DFT results

According to HSE06, interstitial Zn in wurtzite ZnO [P63mc] (remark: shallow levels aren't counted) has a most favorable charge state for all E_F from VBM to CBM of 2 e.